Simulation summary

compound; space group; system; theory; remark; result
InGaZnO4; P2/m; interstitial F next to interstitial F, Ga and Zn ordered in rows, charge -2, on the O site with 2 Ga at 1.90 Å and 2 Zn at 1.99 to 2.34 Å, atom: O with 1 Ga at 1.81 Å and 2 Zn at 1.97 to 2.00 Å, part of the defect; PBEsol ΔSCF on r2SCAN geometries; such values missed their lab check; core-level O 1s binding-energy shift (relative to the mean over O's sites in the perfect crystal) -1.82 eV
α-cristobalite SiO2(101) with 4.9 single silanols per nm²; -; "C atom (in C4H11OSi; bonded to 3 H and Si; one of 2 alike) of the adsorbed product of the step O-H* + SiMe3(OEt) → O-SiMe2(OEt)* + CH4, coverage 0.61 per nm²"; r2SCAN ΔSCF on r2SCAN+rVV10 geometries; "its lab check passed, but had no case like this; the product may have lower forms"; core-level C 1s binding energy (from the vacuum level of the adsorbate-free surface, calibrated to one measured line) 290.10 eV